TaNb3(PO4)6 in R3 was studied in r2SCAN, where its magnetisation equals 0.048 T.